Computed values

With r2SCAN meta-GGA, we obtain for Ir₂SnSi₂ (space group I4/mmm) a formation energy of -0.46 eV per atom. With r2SCAN meta-GGA, we obtain for NaZn₄P₃ (space group R3̄m) a formation energy of -0.39 eV per atom. With r2SCAN meta-GGA, we obtain for Nb₂Ni₂In (space group P4₂/mnm) a formation energy of -0.26 eV per atom. Calculations on Sr₂SiO₃Cl₂ (space group I4/m) with r2SCAN meta-GGA yield a formation energy of -3.13 eV per atom. Calculations on AgPt2O6 (space group P-31m) with r2SCAN meta-GGA yield a formation energy of -0.36 eV per atom. With r2SCAN meta-GGA, we obtain for IrPd3In4 (space group P4/mmm) a formation energy of -0.46 eV per atom. Calculations on Pd₃Pt₃Au₂ (space group C2/m) with r2SCAN meta-GGA yield a formation energy of -0.01 eV per atom. Calculations on NaCoIO₆ (space group P312) with r2SCAN meta-GGA yield a formation energy of -0.89 eV per atom. Calculations on CoNi₂AuN (space group P4/mmm) with r2SCAN meta-GGA yield a formation energy of -0.02 eV per atom. With r2SCAN meta-GGA, we obtain for Ni₂Al₅ (space group P6₃/mmc) a formation energy of -0.43 eV per atom. Calculations on CrNb₂Te₆ (space group C2/m) with r2SCAN+rVV10 yield a formation energy of -0.46 eV per atom. With r2SCAN meta-GGA, we obtain for Sr2Pt4Zn3Ge (space group P-4m2) a formation energy of -0.77 eV per atom. Calculations on C₆H₈FeN₁₀O₂S₂ (space group C2/c) with r2SCAN+rVV10 yield a formation energy of -0.05 eV per atom. With r2SCAN meta-GGA, we obtain for LuCo3B2 (space group P6/mmm) a formation energy of -0.44 eV per atom. Calculations on Ni₆Co₃S₈ (space group Imm2) with r2SCAN meta-GGA yield a formation energy of -0.46 eV per atom. Calculations on Mg₃Ga₅ (space group Cmcm) with r2SCAN meta-GGA yield a formation energy of -0.13 eV per atom.